DFT results

crystal & system & functional & remark & d(Ru_ads–B_surf), shortest [Å] & shortest Ru_ads–Ru_surf distance [Å] & d(F_ads–B_surf), shortest [Å] & d(O_ads–B_surf), shortest [Å] & r(Ru–F) within the adsorbate [Å] & r(Ru–O) within the adsorbate [Å] \\
\hline
adsorbed RuOF on Ru(0001) with preadsorbed B at 23.6 atoms/nm² & supercell area of 1.02 nm² & rev-vdW-DF2 & a pose with a barely broken bond is lower; an adsorbed state may be short-lived; the layer has a lower arrangement that the search missed; the search may have missed a lower arrangement of the layer & 1.99 & 2.63 & 1.43 & 1.44 & 2.33 & 2.23 \\